Calculated properties

Calculations on Zn-site-doped ZnO (P63mc, [Mo]/([Mo]+[Zn]) = 2.78%, N_Mo = 1.2×10²¹ cm⁻³) (periodic array of neutral dopants, at the undoped r2SCAN lattice, site symmetry 3m, no spin-orbit coupling) with LAK on r²SCAN geometries (remark: not checked against measurements) yield a doped-to-undoped band velocity ratio at the Fermi surface, corrected for supercell band folding of 0.93, a spectral weight retained by the unfolded band at E_F of 91 %, a relative Mo weight in the band's Fermi-surface states of 4.3 % and a replaced-atom character of the undoped band at the Fermi surface of 1.2 %. With LAK on r²SCAN geometries, we obtain for diamond-structure Si (Fd-3m) in which In replaces 0.463% of the atoms (N_In = 2.3×10²⁰ cm⁻³) (periodic array of neutral dopants, at the undoped r2SCAN lattice, no spin-orbit coupling) (remark: not checked against measurements; the mass is rough, as the band is strongly mixed) a doped-to-undoped band velocity ratio at the Fermi surface, corrected for supercell band folding of 0.86. With LAK on r²SCAN geometries, we obtain for Sb-substituted Si₃Ge (P-4m2, 3.12% of Ge atoms replaced, dopant density 3.8×10²⁰ cm⁻³) (ordered alloy, periodic array of neutral dopants, at the undoped r2SCAN lattice, no spin-orbit coupling) (remark: not checked against measurements) a doped-to-undoped band velocity ratio at the Fermi surface, corrected for supercell band folding of 1, a spectral weight retained by the unfolded band at E_F of 96 %, a relative Sb weight in the band's Fermi-surface states of 4.6 % and a replaced-atom character of the undoped band at the Fermi surface of 1.3 %. With LAK on r²SCAN+rVV10 geometries, we obtain for 2H-MoS₂ (P63/mmc) containing 2.3×10²¹ cm⁻³ substitutional Nb_Mo defects (12.5% of Mo sites) (bulk layered crystal, periodic array of neutral dopants, at the undoped r2SCAN+rVV10 lattice, no spin-orbit coupling) (remark: not checked against measurements; the band is ill-defined at some k-points) a doped-to-undoped band velocity ratio at the Fermi surface, corrected for supercell band folding of 1.04, a spectral weight retained by the unfolded band at E_F of 81 %, a relative Nb weight in the band's Fermi-surface states of 3.8 % and a replaced-atom character of the undoped band at the Fermi surface of 7.9 %. Calculations on 3.0×10²¹ cm⁻³ As-doped SiC (polytype 4H, P63mc, Si-site dopant fraction 6.25%) (periodic array of neutral dopants, site beside 4 C (quasi-cubic), at the undoped r2SCAN lattice, site symmetry 3m, no spin-orbit coupling) with TASK on r²SCAN geometries (remark: not checked against measurements; another form is close in energy, and other methods may prefer it; the band is ill-defined at some k-points) yield a doped-to-undoped band velocity ratio at the Fermi surface, corrected for supercell band folding of 0.99, a spectral weight retained by the unfolded band at E_F of 82 %, a relative As weight in the band's Fermi-surface states of 19 % and a replaced-atom character of the undoped band at the Fermi surface of 4.1 %. With TASK on r²SCAN geometries, we obtain for 4H-SiC (P63mc) with Bi on 1.56% of the Si sites (7.6×10²⁰ cm⁻³) (periodic array of neutral dopants, site beside 4 C (quasi-cubic), at the undoped r2SCAN lattice, site symmetry 3m, no spin-orbit coupling) (remark: not checked against measurements; another form is close in energy, and other methods may prefer it) a ratio of doped to pristine conduction band velocity where E_F would lie with one electron per dopant, corrected for the array's zone folding of 0.96, a Bloch spectral weight of the unfolded CB where E_F would lie if each dopant donated one electron of 90 %, a Bi-derived fraction of the conduction band (CB) at the nominal Fermi level for one electron per impurity of 3.3 % and a projection of the pristine host conduction band onto the atom the dopant replaces, at the Fermi energy assuming one electron per dopant of 0.9 %. Calculations on heavily aluminum-doped 3C-SiC (F-43m, doping concentration 1.8×10²¹ cm⁻³, 3.7% Si-site substitution) (periodic array of neutral dopants, at the undoped r2SCAN lattice, no spin-orbit coupling) with HSE06 on r²SCAN geometries (remark: not checked against measurements) yield a doped-to-undoped band velocity ratio at the Fermi surface, corrected for supercell band folding of 0.93, a spectral weight retained by the unfolded band at E_F of 85 %, a relative Al weight in the band's Fermi-surface states of 3.6 % and a replaced-atom character of the undoped band at the Fermi surface of 1.0 %. With TASK on r²SCAN geometries, we obtain for SiGe:Sn (F-43m, N_Sn = 3.7×10²⁰ cm⁻³, 1.56% of Ge sites) (ordered alloy, periodic array of neutral dopants, at the undoped r2SCAN lattice, no spin-orbit coupling) (remark: not checked against measurements) a ratio of doped to pristine conduction band velocity where E_F would lie with one electron per dopant, corrected for the array's zone folding of 1, a Bloch spectral weight of the unfolded CB where E_F would lie if each dopant donated one electron of 99 %, a Sn-derived fraction of the conduction band (CB) at the nominal Fermi level for one electron per impurity of 0.8 % and a projection of the pristine host conduction band onto the atom the dopant replaces, at the Fermi energy assuming one electron per dopant of 0.8 %. With HSE06 on r²SCAN geometries, we obtain for Al-doped 4H-SiC (P6₃mc, 1.56% of C sites substituted, 7.6×10²⁰ cm⁻³) (periodic array of neutral dopants, site beside 4 Si (hexagonal), at the undoped r2SCAN lattice, site symmetry 3m, no spin-orbit coupling) (remark: not checked against measurements; another form is close in energy, and other methods may prefer it) a band velocity relative to the undoped band's (corrected for the array's band folding, valence band, at the level that one hole per dopant would reach) of 0.92, a spectral weight retained by the unfolded valence band at the level one hole per dopant would reach of 81 %, a share of the band on Al (valence band, at the level that one hole per dopant would reach) of 0.3 % and a share of the band on the replaced atom before doping (valence band, at the level that one hole per dopant would reach) of 1.2 %. Calculations on SiGe:B (F-43m, N_B = 8.7×10²⁰ cm⁻³, 3.7% of Ge sites) (ordered alloy, periodic array of neutral dopants, at the undoped r2SCAN lattice, no spin-orbit coupling) with TASK on r²SCAN geometries (remark: not checked against measurements) yield a doped-to-undoped band velocity ratio at the Fermi surface, corrected for supercell band folding of 0.99, a spectral weight retained by the unfolded band at E_F of 99 %, a relative B weight in the band's Fermi-surface states of 1.7 % and a replaced-atom character of the undoped band at the Fermi surface of 2.2 %. Calculations on 2H-MoSe₂ (space group P63/mmc) with V replacing 2% of the Mo atoms (3.2×10²⁰ cm⁻³) (bulk layered crystal, periodic array of neutral dopants, at the undoped r2SCAN+rVV10 lattice, no spin-orbit coupling) with TASK on r²SCAN+rVV10 geometries (remark: not checked against measurements) yield a doped-to-undoped band velocity ratio at the Fermi surface, corrected for supercell band folding of 0.95, a spectral weight retained by the unfolded band at E_F of 73 %, a relative V weight in the band's Fermi-surface states of 9.6 % and a replaced-atom character of the undoped band at the Fermi surface of 1.4 %. With LAK on r²SCAN geometries, we obtain for the F-43m phase of SiGe with In-for-Ge substitution at 6.25% of the Ge positions (doping level 1.5×10²¹ cm⁻³) (ordered alloy, periodic array of neutral dopants, at the undoped r2SCAN lattice, no spin-orbit coupling) (remark: not checked against measurements; the mass is rough, as the band is strongly mixed) a doped-to-undoped band velocity ratio at the Fermi surface, corrected for supercell band folding of 0.98. Calculations on SnO₂ (P42/mnm) heavily doped with F to 1.1×10²¹ cm⁻³ (2.08% substitution of O) (periodic array of neutral dopants, at the undoped r2SCAN lattice, no spin-orbit coupling) with r2SCAN (remark: not checked against measurements) yield a doped-to-undoped band velocity ratio at the Fermi surface, corrected for supercell band folding of 0.99, a spectral weight retained by the unfolded band at E_F of 98 %, a relative F weight in the band's Fermi-surface states of 0.8 % and a replaced-atom character of the undoped band at the Fermi surface of 1.0 %. Calculations on In-substituted Si₃Ge (P-4m2, 1.04% of Si atoms replaced, dopant density 3.8×10²⁰ cm⁻³) (ordered alloy, periodic array of neutral dopants, site beside 2 Si and 2 Ge, at the undoped r2SCAN lattice, site symmetry mm2, no spin-orbit coupling) with r2SCAN (remark: not checked against measurements; another form is close in energy, and other methods may prefer it) yield a doped-to-undoped band velocity ratio at the Fermi surface, corrected for supercell band folding of 0.92, a spectral weight retained by the unfolded band at E_F of 74 %, a relative In weight in the band's Fermi-surface states of 7.1 % and a replaced-atom character of the undoped band at the Fermi surface of 0.7 %. Calculations on β-phase Ga₂O₃ (C2/m) doped on Ga sites to Sn/(Sn + Ga) = 2.5 at.% (9.5×10²⁰ Sn atoms/cm³) (periodic array of neutral dopants, site beside 6 O, at the undoped r2SCAN lattice, no spin-orbit coupling) with TASK on r²SCAN geometries (remark: not checked against measurements) yield a doped-to-undoped band velocity ratio at the Fermi surface, corrected for supercell band folding of 0.99, a spectral weight retained by the unfolded band at E_F of 94 %, a relative Sn weight in the band's Fermi-surface states of 5.8 % and a replaced-atom character of the undoped band at the Fermi surface of 1.3 %. Calculations on GaN (P63mc) with Be on 2.78% of the Ga sites (1.2×10²¹ cm⁻³) (periodic array of neutral dopants, at the undoped r2SCAN lattice, no spin-orbit coupling) with r2SCAN (remark: not checked against measurements) yield a doped-to-undoped band velocity ratio at the Fermi surface, corrected for supercell band folding of 0.98, a spectral weight retained by the unfolded band at E_F of 91 %, a relative Be weight in the band's Fermi-surface states of 0.6 % and a replaced-atom character of the undoped band at the Fermi surface of 0.6 %. Calculations on diamond-structure Si (Fd-3m) in which Te replaces 1.85% of the atoms (N_Te = 9.2×10²⁰ cm⁻³) (periodic array of neutral dopants, at the undoped r2SCAN lattice, no spin-orbit coupling) with LAK on r²SCAN geometries (remark: not checked against measurements; the mass is rough, as the band is strongly mixed) yield a doped-to-undoped band velocity ratio at the Fermi surface, corrected for supercell band folding of 0.87. Calculations on GaAs:Be (F-43m, N_Be = 8.1×10²⁰ cm⁻³, 3.7% of Ga sites) (periodic array of neutral dopants, at the undoped r2SCAN lattice, no spin-orbit coupling) with HSE06 on r²SCAN geometries (remark: not checked against measurements) yield a doped-to-undoped band velocity ratio at the Fermi surface, corrected for supercell band folding of 1, a spectral weight retained by the unfolded band at E_F of 99 %, a relative Be weight in the band's Fermi-surface states of 0.8 % and a replaced-atom character of the undoped band at the Fermi surface of 1.0 %. With HSE06 on r²SCAN geometries, we obtain for the F-43m phase of GaAs with Be-for-Ga substitution at 6.25% of the Ga positions (doping level 1.4×10²¹ cm⁻³) (periodic array of neutral dopants, at the undoped r2SCAN lattice, no spin-orbit coupling) (remark: not checked against measurements) a doped-to-undoped band velocity ratio at the Fermi surface, corrected for supercell band folding of 0.99, a spectral weight retained by the unfolded band at E_F of 98 %, a relative Be weight in the band's Fermi-surface states of 1.5 % and a replaced-atom character of the undoped band at the Fermi surface of 1.8 %. With LAK on r²SCAN geometries, we obtain for the F-43m phase of SiGe with B-for-Si substitution at 6.25% of the Si positions (doping level 1.5×10²¹ cm⁻³) (ordered alloy, periodic array of neutral dopants, at the undoped r2SCAN lattice, no spin-orbit coupling) (remark: not checked against measurements) a doped-to-undoped band velocity ratio at the Fermi surface, corrected for supercell band folding of 1, a spectral weight retained by the unfolded band at E_F of 99 %, a relative B weight in the band's Fermi-surface states of 3.6 % and a replaced-atom character of the undoped band at the Fermi surface of 2.6 %. With r2SCAN, we obtain for Ca-doped InGaZnO₄ (R3m, 11.1% of Zn sites substituted, 1.4×10²¹ cm⁻³) (crystal with Ga and Zn in separate layers, periodic array of neutral dopants, at the undoped r2SCAN lattice, no spin-orbit coupling) (remark: not checked against measurements) a ratio of doped to pristine conduction band velocity where E_F would lie with one electron per dopant, corrected for the array's zone folding of 0.99, a Bloch spectral weight of the unfolded CB where E_F would lie if each dopant donated one electron of 97 %, a Ca-derived fraction of the conduction band (CB) at the nominal Fermi level for one electron per impurity of 0.2 % and a projection of the pristine host conduction band onto the atom the dopant replaces, at the Fermi energy assuming one electron per dopant of 0.8 %. Calculations on Ga-site-doped GaN (P63mc, [Mg]/([Mg]+[Ga]) = 2.78%, N_Mg = 1.2×10²¹ cm⁻³) (periodic array of neutral dopants, at the undoped r2SCAN lattice, no spin-orbit coupling) with LAK on r²SCAN geometries (remark: not checked against measurements) yield a doped-to-undoped band velocity ratio at the Fermi surface, corrected for supercell band folding of 0.90, a spectral weight retained by the unfolded band at E_F of 82 %, a relative Mg weight in the band's Fermi-surface states of 0.8 % and a replaced-atom character of the undoped band at the Fermi surface of 0.7 %. Calculations on ZnO (P63mc) with Ge on 2.08% of the Zn sites (8.8×10²⁰ cm⁻³) (periodic array of neutral dopants, at the undoped r2SCAN lattice, no spin-orbit coupling) with LAK on r²SCAN geometries (remark: not checked against measurements) yield a doped-to-undoped band velocity ratio at the Fermi surface, corrected for supercell band folding of 0.99, a spectral weight retained by the unfolded band at E_F of 93 %, a relative Ge weight in the band's Fermi-surface states of 2.6 % and a replaced-atom character of the undoped band at the Fermi surface of 0.9 %. With TASK on r²SCAN geometries, we obtain for GaAs:Se (F-43m, N_Se = 8.1×10²⁰ cm⁻³, 3.7% of As sites) (periodic array of neutral dopants, at the undoped r2SCAN lattice, no spin-orbit coupling) (remark: not checked against measurements) a doped-to-undoped band velocity ratio at the Fermi surface, corrected for supercell band folding of 0.96, a spectral weight retained by the unfolded band at E_F of 95 %, a relative Se weight in the band's Fermi-surface states of 4.3 % and a replaced-atom character of the undoped band at the Fermi surface of 1.4 %.